First-principles data

TlKO2 [R-3m, no. 166], interstitial oxygen, in the growth limit that most favours this defect
functional: r2SCAN with HSE06 band edges
formation energy ΔE_f with the Fermi level at the center of the bandgap: 2.50 eV

SnZn2GeP4 [I-4, no. 82], (101) facet, top layer half a layer of P, then Zn, P and Ge, from the bulk band edges
functional: HSE06
E_vac − E_CBM: 3.42 eV

Ir2WTi3 [Cmmm, no. 65], (130) facet, top layer 3 Ti, then WIr2 and, on the other side, top layer WIr2, then 3 Ti
functional: r²SCAN
γ_avg: 3.22 J/m^2
average tensile surface stress (τ_11 + τ_22)/2: 1.9 N/m

B-type Y2O3, neutral oxygen vacancy defect, 2a position, fractional coordinates 0, 0, 0, oxygen-rich environment
functional: r²SCAN
defect formation energy (no ionic relaxation): 6.92 eV
net magnetic moment change Δμ: 0.0 μB

Ce3CI5 [P-1, no. 2], (010) facet, top layer I, then I and CeI, from the bulk band edges
functional: r²SCAN
ionization potential (IP): 4.01 eV

AlYTeO6 [P-31c, no. 163], aluminum vacancy defect
functional: r2SCAN with HSE06 band edges
300 K emission peak width (FWHM) for capture of a CBM electron by the -2 charge state: 0.75 eV

columbite Nb2CaO6
functional: r²SCAN
shortest Nb–O bond length: 1.78 Å
shortest Ca–O bond length: 2.35 Å

PtMgSr3O6 [R-3c, no. 167], (01-12) facet, top layer half a layer of SrMg, then O
functional: r²SCAN
theoretical surface gap: 1.19 eV

Hf0.625Zr0.375SiO4 [I41/amd, no. 141], chemically disordered alloy
functional: HSE06
theoretical electronic band gap: 6.61 eV

Ir2CaP2 [P3221, no. 154], (0001) facet, top layer half a layer of CaIr, then P
functional: r²SCAN
mean in-plane tensile surface stress: 0.5 N/m

4H-SiC, chlorine interstitial migration, -1 charge state
functional: RPA+ on r2SCAN's orbitals
remark: this method missed its lab check
E_mig (within the (0 0 1) plane): 1.21 eV

SnIn2ZnSb4 [I-42m, no. 121], (110) facet, top layer ZnSnSb2, then Sb and, on the other side, top layer Sb, then 2 In
functional: r2SCAN+rVV10
γ_avg: 0.60 J/m^2
average tensile surface stress (τ_11 + τ_22)/2: 0.4 N/m

C3H4KN7O [P21, no. 4], (10-1) facet, top layer K (out of KH), then O, H (out of KH) and HN2
functional: r2SCAN+rVV10
outward relaxation of surface K atoms relative to the slab center: -0.07 Å

Ba3SrO4 [Cmmm], O vacancy, site 4i at 0 0.26 0
functional: DD-RSH-CAM
remark: further charges may be stable
charge-state transition level (+1/+2) referenced to the VBM: 3.18 eV
charge-state transition level (+1/+2) under the CBM: 1.54 eV

YOI [P4/nmm, no. 129]
functional: r2SCAN+rVV10
χ (monolayer): 2.63 eV
monolayer thickness between outermost atomic centers: 5.97 Å
monolayer strain on release from the crystal: 0.0 %
center-to-center distance between adjacent layers in the bulk: 9.20 Å
shortest interatomic distance between layers: 4.26 Å

Cr2Sc2Ba3As2O5 [I4/mmm, no. 139]
functional: r²SCAN
V/N: 17.9 Å³ per atom